First-principles data

## alpha-Al2O3 (R-3c), C on O's site next to Si on Al's site, in its lowest form at each charge
DD-r2SCAN results
remark: not checked against measurements
relaxation volume of the defect with charge -1, electron chemical potential at the VBM: 4.8 Å^3
trace of the relaxation volume tensor for q = -1, EF at the CBM: -3.3 Å^3
strain derivative of the defect formation energy, dE_f/dε, for biaxial tension in the (001) plane, q = -1, EF at the VBM: -228 meV/%
rate of change of the formation energy with uniaxial-stress tensile strain along [100], q = -1, Fermi energy at the valence band edge, lowest value over orientations: -94 meV/%
formation energy change per unit tensile strain under [100] uniaxial stress, highest value over orientations, q = -1, EF at the valence band maximum: -61 meV/%

## reaction Ti(CH3CH(CH3)O)4* → Ti(CH3CH(CH3)O)3* + CH3CH(CH3)O* on Si-terminated C54-TiSi2(111) precovered with 2.8 CH3CH(CH3)O per nm², 1.82 nm² cell
r2SCAN+rVV10//rev-vdW-DF2 results
remark: the same calculation in rev-vdW-DF2 missed its lab check on clean surfaces' barriers; the surface itself rearranges; the search may have missed a lower arrangement of the layer
energy barrier for the surface reaction from the adsorbed initial state: 1.26 eV
Ea,app (from the gas-phase reactant): 0.22 eV

## α-cristobalite SiO2(101) with 4.9 single silanols per nm², band of the O-H stretch of weakly hydrogen-bonded OH bonded to Si (the higher in wavenumber of 2 such; one mode per cell) at the reacting site after the step La-O-H* + HfCl4 → La-O-HfCl3* + HCl (earlier: LaCp3 binds at O-H and loses Cp as CpH, then H2O replaces the grafted group's Cp with OH, releasing CpH (twice)), 1.6 nm² cell
rev-vdW-DF2 results
remark: the product may have lower forms
⟨d⟩ of the stretching bonds: 0.979 Å

## a free-standing (001) film of 6 cation layers cut from antipolar orthorhombic (Pbca) Hf0.5Zr0.5O2, indexed on a 10.0 × 5.2 × 5.1 Å cell, Hf and Zr in alternate planes, bare, doped with 1 Sr for Hf and 1 O vacancy per 53 Å² cell, dopants in the second cation layer
r2SCAN+rVV10 results
remark: this method missed its lab check; includes a lasting rearrangement of the host; the doped film is only metastable with the dopants in the middle; includes a rearrangement of a face with the dopants in the middle
strontium segregation energy relative to the mid-slab position, negative values favorable: -1.262 eV per Sr

## In-Zn-O in the amorphous phase (In:Zn at. ratio 1:2), In atom (bonded to 6 O; 2.79 Å from the defect) at interstitial H (charge +1; as a hydroxyl; nearest metals Zn at 2.2 Å, Zn at 2.5 Å, In at 2.6 Å, In at 2.6 Å and In at 2.8 Å)
LAK on r2SCAN geometries results
remark: such values missed their lab check, which had only other elements; a learned potential made the glass; the sign means little, as η is near 1
¹¹⁵In NMR quadrupolar coupling parameter C_Q: 161 MHz

## P on In's site near the interface of pseudomorphic In0.5Ga0.5As on InP(001), 1.0 Å into the InP from interface 1, at a site bonded to 2 As + 2 P
HISS results
remark: one site in one model; shallow levels aren't counted
stable charge state at the VBM of In₀.₅Ga₀.₅As: 2 e
stable charge state at the CBM of In₀.₅Ga₀.₅As: 0.00 e

## interfacial N dangling bond backed by two Si and one Ga, with F added, in Si₃N₄ on the polar faces of Al₀.₂₅Ga₀.₇₅N, 1.4 Å into the amorphous Si3N4 from interface 1, the metal face, (0001), of Al0.25Ga0.75N against Si3N4
HISS results
remark: one site in one model; the site was built around H, so may be tight; a lower structure may be missing; the passivant doesn't stay bonded at the defect; the defect moves or rebonds away from this site; not checked against measurements
passivation reaction energy relative to F₂ molecules, with the Fermi level at Al₀.₂₅Ga₀.₇₅N midgap (negative if exothermic): -1.31 eV
defect passivation reaction energy from HF evolving 1/2 H₂, exothermic negative, EF at midgap of Al₀.₂₅Ga₀.₇₅N: 1.73 eV

## bare Al(111), band of the antisymmetric C-H stretch of CH3 bonded to Si (6 modes per cell) at the reacting site before the step SiMe3* → SiMe2* + Me* (earlier: SiMe3(NMe2) dissociates at its bond to NMe2), 1.1 nm² cell
rev-vdW-DF2 results
remark: such values missed their lab check in r2SCAN+rVV10
harmonic freq. (intensity-weighted avg.): 2979 cm⁻¹

## reaction of Pt(CH₃)(NH₂)(CO)₂ with NH₃ to form Pt(NH₂)₂(CO)₂ and CH₄ in the gas phase
transition-state theory with Eckart tunneling on ωB97M-V//ωB97X-D3(BJ) results
remark: this method missed its lab check on rates
log₁₀ reaction probability per collision (100 °C, high-pressure limit): -33.7
log₁₀ reaction probability per collision (200 °C, high-pressure limit): -27.7
log₁₀ reaction probability per collision (300 °C, high-pressure limit): -23.7
log₁₀ reaction probability per collision (400 °C, high-pressure limit): -20.8

## bixbyite In₂O₃ (Ia3̄), C_O defect, net spin 1 μB at charge +3 and 0 μB at charge +2
HSE06 results
remark: it has rearranged away from the named sites; a lower state was found; one charge is never the lowest (negative U)
trap level Et − Ev (+3/+2): 1.53 eV
trap depth Ec − Et (+3/+2): 1.08 eV

## RhCl(CO)₂ + Si → Rh(CO)₂ + SiCl reaction with all species adsorbed on Rh(111)
harmonic transition-state theory on RPBE//rev-vdW-DF2 results
remark: a ligand is bound by another atom than usual
log10 of the site-normalized backward rate constant in s⁻¹ at unit coverages, 300 °C: 5.0

## diamond(111), with one H on each top C atom, after adsorbing 1.1 O per nm², 0.88 nm² cell
r2SCAN+rVV10 results
remark: this method missed its lab check on level shifts
energy of the highest occupied electronic state in the slab's upper half, with the vacuum level at zero: -3.94 eV
local LUMO energy in the slab's upper half (vacuum level as zero): -0.80 eV

## I transfer from adsorbed CH₃CH₂I to the surface, leaving adsorbed C₂H₅, on Ru(0001) already bearing 1.9 MeCp ligands per square nanometer, 1.59 nm² cell
rev-vdW-DF2 results
remark: not checked against measurements
reaction energy E_rxn, non-interacting separate adsorbates: -1.64 eV

## amorphous In-Ga oxide (In:Ga = 2:1), O atom (bonded to 1 In and 3 Ga at 1.87 to 2.44 Å), defect-free, quenched sample 7
r2SCAN with semicore states results
remark: such values missed their lab check; a learned potential made the glass
C_Q(¹⁷O): 2.39 MHz

## reaction SiH3CH3* → CH3* + SiH3* on Si-terminated PtSi(011) (axes b < a < c) precovered with 3.8 CH3 per nm², 1.58 nm² cell
harmonic transition-state theory on RPBE//rev-vdW-DF2 results
log10 of the site-normalized backward rate constant in s⁻¹ at unit coverages, 300 °C: -11.8
decadic logarithm of the reactive sticking coefficient at 300 °C in the absence of blocking by the layer: -19.8

## Zn₄SeS₃ (P4̄3m), C_S defect, an ordered alloy
DD-RSH-CAM results
remark: a charge may not be stable
trap level Et − Ev (+4/+3): 0.24 eV
trap depth Ec − Et (+4/+3): 3.47 eV

## hydroxylated m-HfO₂(1̄11) slab with 2.3 singly coordinated and 2.3 bridge-bonded OH groups per nm² of surface, surface Hf atom (bonded to 6 O, and to N of the adsorbate; 1.5 Å below the adsorbate-free surface's top heavy atom; one of 2 alike) beside the adsorbed product of the step O-Hf(NEtMe)3* + O → O-Hf(NEtMe)2(NMeCHMe)* + OH (earlier: Hf(NEtMe)4 binds at O-H and loses NEtMe as HNEtMe), coverage 0.76 per nm²
PBEsol ΔSCF on r2SCAN+rVV10 geometries results
remark: its lab check passed, but had no case like this; the product may have lower forms; less sure, as electrons probably drifted into a level that the hole pulls down; less sure for a transition metal in a compound
Hf 4f7/2 binding energy shift relative to the substrate peak: 0.11 eV

## interstitial O near the interface of amorphous HfO2 on monolayer WS2, 3.7 Å into the amorphous HfO2 from interface 2, bonded to 2 Hf at charge 0, bonded to 4 Hf at charge -2
HSE06+D3(BJ) results
remark: one site in one model; includes a wider rearrangement of the stack; the defect moves or rebonds away from this site; its depth differs with its charge; this method missed its lab check; includes rebonding
ΔQ (0/-2): 25.6 amu^½ Å

## CH₃CH₂CH₂C(a) → CH₃CH₂CHC(a) + H(a) on the Al-terminated (101̄1) face of Ni₂Al₃
rev-vdW-DF2 results
remark: this method missed its lab check
energy barrier for the surface reaction from the adsorbed initial state: 1.10 eV

## the gas-phase protolysis Rh(cod)Cp + PH3 → Rh(PH2)(cod) + CpH, cod: 1,5-cyclooctadiene
r2SCAN-D4//ωB97X-D3(BJ) results
remark: the same calculation in ωB97M-V missed its lab check on transition metals' reaction enthalpies
molar reaction enthalpy ΔrH at T = 298 K: 140.1 kJ/mol

## rutile TiO2 (P42/mnm), W on Ti's site, net spin 1 μB at charge +1 and 2 μB at charge 0
HSE06 results
remark: depends on the cell's size; such energies were too low in their lab check
vertical optical transition energy for electron ionization at q = 0: 1.23 eV

## tetragonal MoSi₂(110) surface (Mo/Si-terminated) containing one Nb-on-Si point defect at a depth of 4.5 Å
RPBE on rescaled rev-vdW-DF2 geometries results
remark: the same calculation in rev-vdW-DF2 missed its lab check on pure metals
substitution energy E_sub (Nb on the Si site, elemental solid reference states): 2.25 eV

## Al₂O₃ on In₀.₅Ga₀.₅As(001) (As-term.), As atom (bonded to 1 Ga at 2.47 Å, 1 As at 2.50 Å and 1 In at 2.65 Å; 5.1 Å from the defect's centre; 0.9 Å into the In0.5Ga0.5As from the interface) at a regular As-As bond with added F (charge -1; 0.2 Å into the In0.5Ga0.5As from the interface) in a stack
PBEsol ΔSCF on HSE06 geometries results
remark: atoms' shifts narrowly missed their lab check; one small model of the interface; the alloy is an ordered stand-in; the passivant doesn't stay bonded at the defect
change in the same atom's As 3d binding energy on introducing the defect: -0.10 eV
initial-state part of the defect-induced As 3d BE shift (same atom, with vs. without the defect): -0.14 eV
ΔEB^final(As 3d), screening term only, vs. the same atom without the defect: 0.04 eV

## hydroxyl-terminated beta-Ga₂O₃ (010) surface carrying 5.8 OH/nm² at terminal sites and 5.8 OH/nm² at bridging sites, C atom (in C5H7O2; bonded to H and 2 C) of reacted acetylacetone (enol) (split into C5H7O2 (on Ga) and H (on O)), coverage 0.73 per nm²
r2SCAN+rVV10 results
remark: other products may be lower
C–H bond length: 1.08 Å
lower end of the C–C bond-length range: 1.40 Å
d_max(C–C): 1.41 Å
vertical distance above the highest heavy atom of the adsorbate-free surface: 1.9 Å

## Al(CH₃O)Cl(ads) → Al(CH₃O)(ads) + Cl(ads) on Al-terminated D023-ZrAl₃(110)
optB88-vdW//rev-vdW-DF2 results
remark: this method puts whole depositions too far uphill
reaction energy E_rxn, non-interacting separate adsorbates: 0.52 eV

## a-Al₂O₃ on a-SiO₂, O atom (bonded to 3 Al at 1.78 to 1.89 Å; 3.0 Å from the defect's centre; 3.1 Å into the amorphous Al2O3 from the interface) at an O vacancy with added 2 H (charge 0; 1.3 Å into the amorphous Al2O3 from the interface) in a stack
HSE06 results
remark: one small model of the interface
ground-state IAO charge of O: -0.89 e

## amorphous In-Ga oxide (In:Ga = 1:2), O atom (bonded to 3 Ga at 1.89 to 2.05 Å), defect-free, quenched sample 3
LAK on r2SCAN geometries results
remark: such values missed their lab check; a learned potential made the glass
C_Q(¹⁷O): 5.61 MHz

## cubic (zinc blende) Al₀.₆₇Sc₀.₃₃N with 8.33% cation substitution by Hf and 8.33% anion substitution by C, stress-free, one quasi-random Al28Sc16Hf4C4N44 cell
HSE06 on r2SCAN+rVV10 geometries results
remark: not checked against measurements
valence band edge relative to the wurtzite VBM, with levels aligned at the anions: -0.10 eV
CBO with respect to the wurtzite phase (anion-aligned, positive if higher than in wurtzite): -0.73 eV

## wurtzite ZnO (P63mc), Tc on Zn's site, charge +1, spin 2, about Cs symmetry, nucleus: Tc with 5 O at 2.05 to 2.19 Å, part of the defect and with the most spin
HSE06 results
remark: transition-metal guests' couplings missed their lab check; the orbital term is left out, and may be large
⁹⁹Tc HFC tensor principal component closest to zero: -238 MHz
intermediate-magnitude principal value of the ⁹⁹Tc hyperfine tensor: -269 MHz
largest-magnitude principal value of the ⁹⁹Tc hyperfine tensor: -349 MHz
⁹⁹Tc isotropic HFCC from core polarisation alone: -73.9 MHz

## monoclinic P21/c Hf₀.₅Zr₀.₅O₂ co-doped with Mg (3.12%) and Ta (6.25%) on the cation sublattice, stress-free, one quasi-random Zr15Hf14Ta2MgO64 cell
r2SCAN+rVV10 results
remark: not checked against measurements
shortest edge length of the pseudo-cubic unit cell: 5.094 Å
length of the middle pseudocubic axis: 5.193 Å
max(apc, bpc, cpc): 5.267 Å

## Mo5Si3 (I4/mcm), W5Si3-type structure, in tension along [100], other stresses relaxed
PBEsol results
true stress at 1% elongation: 3.52 GPa
true stress at 2.5% elongation: 8.21 GPa
true stress at 5% elongation: 14.5 GPa
true stress at 7.5% elongation: 19.1 GPa
true stress at 10% elongation: 22.3 GPa
true stress at 12.5% elongation: 24.3 GPa

## MoP (P-6m2), dissolved Ga, rich limits set by the pure elements or spontaneous vacancies, ignoring other compounds
PBEsol on r2SCAN geometries results
remark: not checked against measurements
equilibrium interstitial diffusion activation energy Q in the Mo-rich limit, measured from its lowest-energy site: 6.23 eV
equilibrium interstitial diffusion activation energy Q in the P-rich limit, measured from its lowest-energy site: 4.71 eV